## AuZn3 intermetallic (Pmm2)
PBEsol results
lowest optical phonon at the zone centre (negative if imaginary): 73.24 cm⁻¹

## K3Nb2S11 (potassium niobium sulfide) (C2/c)
PBEsol results
lowest optical phonon at the zone centre (negative if imaginary): 23.90 cm⁻¹

## C12H12CrO6 (R3), at 1.5 GPa
rVV10 results
lowest optical phonon at the zone centre (negative if imaginary): 81.59 cm⁻¹

## C4H4N8O2 (P21/c)
HSE06+D3(BJ) results
lowest optical phonon at the zone centre (negative if imaginary): 45.31 cm⁻¹

## NdCuO3 (neodymium copper oxide) (Pm-3m)
SevenNet-0 (machine-learned potential) results
lowest optical phonon at the zone centre (negative if imaginary): -57.74 cm⁻¹

## InAg2Sn4 intermetallic (C2/m)
PET-OMat-S (machine-learned potential) results
lowest optical phonon at the zone centre (negative if imaginary): 31.95 cm⁻¹

## Mg3Y3RhAgZn (P-6)
PET-MAD-S 1.6 (machine-learned potential) results
lowest optical phonon at the zone centre (negative if imaginary): 80.47 cm⁻¹

## AuAlGeSe4 (I-4)
PET-OMAD-S (machine-learned potential) results
lowest optical phonon at the zone centre (negative if imaginary): 35.53 cm⁻¹

## Ag4Zn3 intermetallic (I4/mmm)
MACE-MPA-0 (machine-learned potential) results
remark: doubtful: it relaxed to a cell whose proportions differ from the given one's by over 8%
lowest optical phonon at the zone centre (negative if imaginary): 46.54 cm⁻¹

## HgHO (C2/m)
rev-vdW-DF2 results
lowest optical phonon at the zone centre (negative if imaginary): 25.91 cm⁻¹

## CsCl-type HfRu, -1.5% [111] uniaxial strain
PBEsol results
lowest optical phonon at the zone centre (negative if imaginary): 170.5 cm⁻¹

## Lu6Se5 (C2/m)
PBEsol results
lowest optical phonon at the zone centre (negative if imaginary): 40.03 cm⁻¹